Computed values

r2SCAN with spin–orbit coupling gives tetragonal NiPdAg (#129) a Pd orbital magnetic moment (spin quantization axis along c) of 0.019 μB and an orbital moment μL of Pd for spins parallel to the a axis of 0.016 μB. r2SCAN with spin–orbit coupling gives layered perovskite potassium tetrafluoromanganate(II) a Mn orbital magnetic moment (spin quantization axis along c) of 0.002 μB and a m_orb(Mn) for M ∥ [110] of 0.002 μB. r2SCAN with spin–orbit coupling gives hexagonal Zr6FeAl2 (#189) a m_orb(Fe) for M ∥ [120] of 0.031 μB and a Fe orbital magnetic moment (spin quantization axis along c) of 0.034 μB. r2SCAN with spin–orbit coupling predicts that orthorhombic WCoIr2 (#38) has an orbital magnetic moment of cobalt with spins along the b axis of 0.055 μB. r2SCAN with spin–orbit coupling predicts that orthorhombic VPdSi (#62) has an orbital magnetic moment of vanadium with spins along the b axis of -0.005 μB, an orbital magnetic moment of palladium with spins along the b axis of 0.003 μB, a V orbital magnetic moment (spin quantization axis along c) of -0.007 μB and a Pd orbital magnetic moment (spin quantization axis along c) of 0.001 μB. r2SCAN with spin–orbit coupling gives ZrTaCo2Ir2Zn2 (P-4m2) a Co orbital magnetic moment (spin quantization axis along c) of 0.055 μB, an Ir orbital magnetic moment (spin quantization axis along c) of 0.033 μB and an orbital moment μL of Ir for spins parallel to the a axis of 0.021 μB. r2SCAN with spin–orbit coupling gives NiPt9Al2 (P4/mmm) an orbital moment μL of Ni for spins parallel to the a axis of 0.056 μB and a Ni orbital magnetic moment (spin quantization axis along c) of 0.050 μB. r2SCAN with spin–orbit coupling gives cubic Co3InB (#221) a Co orbital magnetic moment (spin quantization axis along c) of 0.028 μB, a B orbital magnetic moment (spin quantization axis along c) of -0.003 μB and an orbital moment μL of B for spins parallel to the a axis of 0.001 μB. r2SCAN with spin–orbit coupling gives orthorhombic Zr2Co3Ni4 (#69) an orbital magnetic moment of zirconium with spins along the b axis of -0.011 μB. r2SCAN with spin–orbit coupling predicts that tetragonal Zr3Mn2Al (#123) has a Mn orbital magnetic moment (spin quantization axis along c) of -0.003 μB and an orbital moment μL of Mn for spins parallel to the a axis of 0.002 μB. r2SCAN with spin–orbit coupling gives tetragonal Y2CoIn (#123) an Y orbital magnetic moment (spin quantization axis along c) of -0.010 μB, an In orbital magnetic moment (spin quantization axis along c) of -0.003 μB and an orbital moment μL of Y for spins parallel to the a axis of -0.006 μB. r2SCAN with spin–orbit coupling gives tetragonal FeNi4Pt4 (#139) a Fe orbital magnetic moment (spin quantization axis along c) of 0.068 μB, a Ni orbital magnetic moment (spin quantization axis along c) of 0.033 μB, a Pt orbital magnetic moment (spin quantization axis along c) of 0.083 μB, an orbital moment μL of Fe for spins parallel to the a axis of 0.058 μB, an orbital moment μL of Ni for spins parallel to the a axis of 0.018 μB and an orbital moment μL of Pt for spins parallel to the a axis of 0.093 μB.